SnW$_2$MoS$_8$ in Pmm2, #25, Ta atom occupying a W lattice site (site 1 of 2), 1 in 4; r²SCAN+D3(BJ); substitution energy E$_{sub}$: -1.27 eV
trigonal Na2ThF6 in P321; PBEsol; formation energy from the elements: -3.55 eV per atom